First-principles data

Compound & Symmetry & System & Theory & Remark & Result \\
\hline
Mg$_{4}$SiGeO$_{8}$ & #156 & - & SevenNet-0+D3(BJ) (machine-learned potential) & - & V/N 10.8 Å3/atom \\
V$_{8}$Ru (110) & #139 & 12.6 Å film & HSE06 & - & workfunction 4.99 eV \\
Ba$_{8}$Pt$_{2}$Pd$_{3}$ & #12 & neutral Pd-on-Pt antisite defect (PdPt), 26-atom cell, from the pure elements & optB88-vdW & doubtful: it includes the strain energy of another functional's geometry & E$_{form}$ 0.71 eV \\
β-MoGe$_{2}$ & - & Au at the Ge position (AuGe), 1 in 18 & HSE06 & - & energy of substitution 2.36 eV \\
SnSiGe2 & Pmm2 & Pb substituting for Sn (site 3 of 3), 12.5% Pb & r2SCAN & - & unit-cell edge length a 4.129 angstrom; b lattice parameter 8.276 angstrom; lattice parameter c 11.71 angstrom; average bond length at the dopant site (4 nearest neighbors) 2.670 angstrom; change in average atomic volume 0.657 % \\
Ga3Al2As4Sb & Cm & (010) surface, 6.1 Å film & PBEsol & - & electron affinity 4.97 eV \\
PrSn$_{2}$ (100) & #65 & 4.5 Å film & PBEsol & - & workfunction 3.24 eV \\
V$_{8}$Sn (101) & #139 & 11.5 Å film & LDA & doubtful: it includes the strain energy of another functional's geometry & surface energy 2.63 J/m² \\
Mg$_{3}$Pt$_{12}$Bi & #123 & Ni at the Pt position (NiPt) (site 3 of 5), 1 in 24 & r2SCAN+rVV10 & - & density of states within about 0.4 eV of the Fermi energy 0.620 states/eV per atom; spin polarization near E$_{F}$ -6.27 %; largest local spin magnetic moment μ$_{spin}$ 0.976 μ_B \\
Ag$_{2}$HgI$_{4}$ & #121 & - & r2SCAN & - & formation enthalpy -0.47 eV/atom \\
VCr5 & Cmmm & - & PBEsol & - & density of states within about 0.2 eV of the Fermi energy 0.561 states/eV per atom; Hill-averaged shear modulus G$_{H}$ 122.5 GPa; E$_{Hill}$ 319.1 GPa; polycrystalline Poisson's ratio ν (Hill average) 0.302; longitudinal sound speed in the polycrystalline material 7.561 km/s; transverse sound velocity v$_{t}$ of the polycrystalline aggregate 4.028 km/s \\
Sb$_{2}$S$_{2}$Te & #160 & 2D sheet, 2 layers & PBEsol+D3(BJ) & doubtful: the gap is so narrow that the bands may be inverted & electron effective mass m* 0.13 mₑ \\